When the reaction Si-H* + Ni(iPr-amd)2 → Si-Ni(iPr-amd)* + HiPr-amd (ligand exchange on a hydrogen-ended surface; iPr-amd = N,N'-diisopropylacetamidinato) on Si(100)-(2×1), with one H on each dimer atom (1.18 nm² cell) is calculated with transition-state theory on r2SCAN+rVV10 (remark: not checked against measurements; a lower path may exist; a spin crossing wasn't calculated; crowded by its periodic images), the log₁₀ of the first-order rate constant for reaction from the adsorbed state, in s⁻¹, at 100 °C is 3.6, the log₁₀ of the first-order rate constant for reaction from the adsorbed state, in s⁻¹, at 200 °C is 5.6, the log₁₀ of the first-order rate constant for reaction from the adsorbed state, in s⁻¹, at 300 °C is 6.9 and the log₁₀ of the first-order rate constant for reaction from the adsorbed state, in s⁻¹, at 400 °C is 7.9.

When the gas-phase protolysis NbH3Cp2 + HI → NbH3CpI + CpH is calculated with ωB97X-D3(BJ), the ΔS_TS (298 K, 1 bar, singlet, step 2 of 2, vs. separated reactants) is -133.7 J/(mol K) and the ZPE correction to the TS enthalpy relative to the isolated reactants (singlet surface, step 2 of 2) is 12.5 kJ/mol.

When manganese incorporated on the indium sublattice in bixbyite indium(III) oxide (space group Ia-3, cubic) (In site, CN = 6 (O), d_avg = 2.19 Å, M = 3 μB (q = +1), 4 μB (q = 0), metastable at q = +1) is calculated with DD-r2SCAN (remark: from an extrapolated curve; such barriers missed their lab check, and real ones can be far lower), the classical electron-capture energy barrier from the crossing of the configuration-coordinate curves, initial charge +1 is 0.01 eV.

We ran rev-vdW-DF2 on a bilayer of MoSiGeN4 (N-Si-N-Mo-N-Ge-N from the bottom) on MoSiGeN4 (N-Ge-N-Mo-N-Si-N from the bottom) sliding from AbBcBbA BcCaCcB to AbBcBbA CaAbAaC stacking (sites lettered from the bottom, anions in capitals) (remark: the same calculation in r2SCAN+rVV10 missed its lab check) and found that its Frenkel–Kontorova soliton width for a shear wall is 6.69 nm.